ion-pair production in the gas phase (e + [CuCl]2 → CuCl⁺ + CuCl⁻ + e) by PBE0-D3(BJ)//ωB97X-D3(BJ) (remark: not checked against measurements) -> thermochemical threshold at 0 K 10.75 eV
the gas-phase dissociative electron attachment e⁻ + ZrCl(NMe2) → ZrCl + NMe2⁻ by CCSD(T)//ωB97X-D3(BJ) (remark: not checked against measurements; a ground state's spin is unsure) -> thermochemical threshold at 0 K 3.71 eV
gas-phase EI fragmentation pathway Ge(O)H + e⁻ → GeO + H⁺ + 2e⁻ by CCSD(T)//ωB97X-D3(BJ) (remark: not checked against measurements) -> thermochemical threshold at 0 K 14.17 eV
NH⁺ + H + 2e⁻ channel in electron ionization of gaseous NH₂ by B2GP-PLYP-D3(BJ)//ωB97X-D3(BJ) (remark: not checked against measurements; a ground state's spin is unsure) -> thermochemical threshold at 0 K 17.41 eV
gas-phase ion-pair formation e⁻ + GeH2(NMe3) → GeH(NMe3)⁺ + H⁻ + e⁻ by B2GP-PLYP-D3(BJ)//ωB97X-D3(BJ) (remark: not checked against measurements) -> thermochemical threshold at 0 K 8.34 eV
the gas-phase ion-pair formation e⁻ + HfFCl → HfCl⁺ + F⁻ + e⁻ by CCSD(T)//ωB97X-D3(BJ) (remark: not checked against measurements; spin-contaminated) -> thermochemical threshold at 0 K 10.53 eV
gas-phase dissociative ionization e⁻ + StBu → (CH3)2CS + CH3⁺ + 2 e⁻, parent molecule: tert-butanethiyl radical by ωB97M-V//ωB97X-D3(BJ) (remark: not checked against measurements) -> thermochemical threshold at 0 K 11.09 eV
gas-phase ion-pair formation e⁻ + SiH(NHMe) → Si(NHMe)⁺ + H⁻ + e⁻ by B2GP-PLYP-D3(BJ)//ωB97X-D3(BJ) (remark: not checked against measurements) -> thermochemical threshold at 0 K 9.20 eV
the gas-phase dissociative ionization e⁻ + ZnMe(OPh) → ZnMe⁺ + OPh + 2 e⁻ by ωB97M-V//ωB97X-D3(BJ) (remark: not checked against measurements) -> thermochemical threshold at 0 K 10.42 eV
gas-phase ion-pair formation e⁻ + Si(OMe)4 → Si(OMe)3⁺ + OCH3⁻ + e⁻ by PBE0-D3(BJ)//ωB97X-D3(BJ) (remark: not checked against measurements) -> thermochemical threshold at 0 K 9.81 eV
gas-phase dissociative electron attachment e⁻ + SeH(iPr) → SeH⁻ + iPr by r2SCAN-D4//ωB97X-D3(BJ) (remark: not checked against measurements) -> thermochemical threshold at 0 K 0.24 eV
dissociation of an isolated COBr₂ molecule into COBr and Br⁻ upon capture of a free electron by CCSD(T)//ωB97X-D3(BJ) (remark: not checked against measurements) -> thermochemical threshold at 0 K -0.95 eV